Computed values

crystal, system, functional, remark, result
P-site-doped GaP (F-43m) with 3.9×10²⁰ Si atoms per cm³ (1.56% of that sublattice), "non-SOC calculation, ordered array of neutral impurities, host at its undoped r2SCAN lattice constants", TASK on r2SCAN geometries, not checked against measurements, L-valley offset from the conduction band edge in the undoped material 0.232 eV; Δ(E_L − E_c) of the L conduction valley on doping 0.005 eV; energy separation of the Γ valley from the lowest conduction band minimum in the undoped crystal 0.797 eV; dopant-induced change in the offset of the zone-center conduction valley from the band edge -0.011 eV
Ga-site-doped GaP (F-43m) with 7.7×10²⁰ Sn atoms per cm³ (3.12% of that sublattice), "non-SOC calculation, ordered array of neutral impurities, host at its undoped r2SCAN lattice constants", LAK on r2SCAN geometries, not checked against measurements, L-valley offset from the conduction band edge in the undoped material 0.230 eV; Δ(E_L − E_c) of the L conduction valley on doping 0.009 eV; energy separation of the Γ valley from the lowest conduction band minimum in the undoped crystal 0.665 eV; dopant-induced change in the offset of the zone-center conduction valley from the band edge 0.013 eV
"Ga-substituted ZnTe (F-43m, Zn-site dopant fraction 6.25%, dopant concentration 1.1×10²¹ cm⁻³)", "ordered doping with neutral centers, lattice parameters constrained to undoped r2SCAN+rVV10 values, excluding spin-orbit coupling", HSE06 on r2SCAN geometries, not checked against measurements; its carriers are neither clearly free nor bound, L-valley offset from the conduction band edge in the undoped material 0.398 eV
Te-site-doped ZnTe (F-43m) with 5.6×10²⁰ P atoms per cm³ (3.12% of that sublattice), "ordered doping with neutral centers, lattice parameters constrained to undoped r2SCAN+rVV10 values, excluding spin-orbit coupling", LAK on r2SCAN geometries, not checked against measurements, L-valley offset from the conduction band edge in the undoped material 0.255 eV; Δ(E_L − E_c) of the L conduction valley on doping 0.024 eV
Si-site-doped SiGe (F-43m) with 3.7×10²⁰ Cd atoms per cm³ (1.56% of that sublattice), "chemically ordered alloy, periodic neutral impurities, r2SCAN lattice of the undoped host, spin-orbit coupling neglected", r2SCAN, not checked against measurements; its carriers are neither clearly free nor bound, L-valley offset from the conduction band edge in the undoped material 0.421 eV; Δ(E_L − E_c) of the L conduction valley on doping -0.007 eV
AlSb (F-43m) with C on 1.56% of the Sb sites (2.7×10²⁰ cm⁻³), "periodic array of neutral dopants, at the undoped r2SCAN+rVV10 lattice, no spin-orbit coupling", r2SCAN, not checked against measurements, L-valley offset from the conduction band edge in the undoped material 0.229 eV; Δ(E_L − E_c) of the L conduction valley on doping 0.048 eV; energy separation of the Γ valley from the lowest conduction band minimum in the undoped crystal 0.626 eV; dopant-induced change in the offset of the zone-center conduction valley from the band edge 0.077 eV
"Zn-substituted AlSb (F-43m, Al-site dopant fraction 6.25%, dopant concentration 1.1×10²¹ cm⁻³)", "ordered doping with neutral centers, lattice parameters constrained to undoped r2SCAN+rVV10 values, excluding spin-orbit coupling", LAK on r2SCAN geometries, not checked against measurements, L-valley offset from the conduction band edge in the undoped material 0.216 eV; Δ(E_L − E_c) of the L conduction valley on doping -0.011 eV; energy separation of the Γ valley from the lowest conduction band minimum in the undoped crystal 0.705 eV; dopant-induced change in the offset of the zone-center conduction valley from the band edge -0.036 eV
P-site-doped GaP (F-43m) with 3.9×10²⁰ Te atoms per cm³ (1.56% of that sublattice), "non-SOC calculation, ordered array of neutral impurities, host at its undoped r2SCAN lattice constants", TASK on r2SCAN geometries, not checked against measurements, L-valley offset from the conduction band edge in the undoped material 0.232 eV; Δ(E_L − E_c) of the L conduction valley on doping 0.021 eV; energy separation of the Γ valley from the lowest conduction band minimum in the undoped crystal 0.797 eV
SiGe (F-43m) with S on 3.12% of the Si sites (7.3×10²⁰ cm⁻³), "ordered alloy, periodic array of neutral dopants, at the undoped r2SCAN lattice, site symmetry -43m, no spin-orbit coupling", TASK on r2SCAN geometries, "not checked against measurements; another form is close in energy, and other methods may prefer it; its carriers are neither clearly free nor bound", L-valley offset from the conduction band edge in the undoped material 0.541 eV